DFT results

| compound | system | functional | remark | ΔE$_B$(Al 2p3/2) relative to the substrate line [eV] |
|---|---|---|---|---|
| F-covered AlN(0001) (3 F per 4 topmost Al) | surface Al atom (bonded to 3 N, and to C of the adsorbate; 1.8 Å below the adsorbate-free surface's top heavy atom) beside reacted ZnEt2 (split into C2H5Zn (on F) and C2H5 (on Al)), coverage 1.00 per nm² | PBEsol ΔSCF on r²SCAN+rVV10 geometries | its lab check passed, but had no case like this; the slab has an unscreened polarization field; the slab's own field lowers the top's lines by roughly 0.55 eV against the substrate's; other products may be lower | 0.42 |
| bare alpha-Al$_2$O$_3$ (0001) | surface Al atom (bonded to 3 O, and to Cl of the adsorbate; 0.4 Å above the adsorbate-free surface's top heavy atom; Al-O 1.71 to 1.81 Å, Al-adsorbate Cl 2.23 Å) beside intact adsorbed SnCl4, coverage 0.73 per nm² | HSE06 ΔSCF on r²SCAN+rVV10 geometries | its lab check passed, but had no case like this; partly dissociated, with a bond stretched by over 18%; at best metastable, as a reacted form is lower | 0.21 |